Formula & Case & Method & Remark & Result \\
\hline
regular O site near the interface between amorphous InGaZnO$_4$ and amorphous SiO$_2$ on top of it, model 2 & 1.8 Å into the amorphous SiO2 from interface 2, total charge +1, reaction: O-H → H on another O, sought towards the channel's middle & HISS + transition-state theory with a kT/h prefactor & one path at one site in one model; not checked against measurements & log₁₀ of the forward reaction rate (s⁻¹) including zero-point energy at 125 °C 2.5; log₁₀ of the forward reaction rate (s⁻¹) including zero-point energy at 400 °C 7.0 \\
near-interfacial dangling bond on a C atom that replaces a top-layer Si and bonds to three other C atoms in SiO$_2$-covered polar-face 4H-SiC (model 4) & 0.9 Å into the 4H-SiC from interface 1, the Si face, (0001), of 4H-SiC against SiO2, total charge 0, reaction: C• + H2S → C-SH + H & HISS + transition-state theory with a kT/h prefactor & one path at one site in one model; the released atom ends up bonded, not free; not checked against measurements & log₁₀ of the forward reaction rate (s⁻¹) including zero-point energy at 125 °C 2.1; log₁₀ of the forward reaction rate (s⁻¹) including zero-point energy at 400 °C 6.7; log10(k$_{rev}$/s⁻¹) with zero-point energy correction at 125 °C -16.8; log10(k$_{rev}$/s⁻¹) with zero-point energy correction at 400 °C -4.5 \\